Ga2AlBN4 (Pm), -2% biaxial strain in the (001) plane; PBEsol; mean atomic volume 9 A^3/atom
Ge₅C₃ (P4̄3m), +2% uniaxial strain along [001], other dimensions held; PET-OMat-S (machine-learned potential); lowest zone-center optical phonon frequency (negative if imaginary) 137.7 cm^-1
NbTaZr₂S₄Se₄, 2D sheet, +1.5% biaxial strain in its plane; GFN1-xTB (tight binding); calculated Eg 0.0 eV
AlGaY₂N₄ (P2/m), on the lattice of Y2ScAlN4; PBEsol; avg. NN distance rNN 2.245 angstrom; average Ga-site bond length (6 nearest neighbors) 2.237 angstrom